antiperovskite InLa₃N (Pm-3m) was studied in HISS, where its computed E_gap equals 0.0 eV.

Within rVV10, TiTeHI (R3m) (keeping the TiSeHI lattice) is found to have a computed E_gap of 0.7 eV.

TaNa₃Se₂S₂ (Fmm2) was studied in HISS, where its computed E_gap equals 3.7 eV.

Within AM05, AuKI₂ (P6₃/mmc) is found to have an effective mass of electrons of 0.53 m0.